{"compound": "SnZrO3", "space_group": "R-3", "system": "neutral O vacancy, 40-atom cell", "method": "HSE06", "remark": "doubtful", "computed widest gap in the density of states around E_F [eV]": 1.621}
{"compound": "MgInGaTe₄", "space_group": "I-4, #82", "system": "neutral In on the Ga site (InGa), 35-atom cell", "method": "LDA", "computed widest gap in the density of states around E_F [eV]": 1.174, "computed gap between the highest occupied and lowest unoccupied levels [eV]": 1.174}
{"compound": "K2Cr2O7", "space_group": "C2/c", "method": "r²SCANh", "computed widest gap in the density of states around E_F [eV]": 3.924, "computed gap between the highest occupied and lowest unoccupied levels [eV]": 3.924}
{"compound": "TlGeSbBr6", "space_group": "P312", "method": "HSE06", "computed widest gap in the density of states around E_F [eV]": 2.668, "computed gap between the highest occupied and lowest unoccupied levels [eV]": 2.668}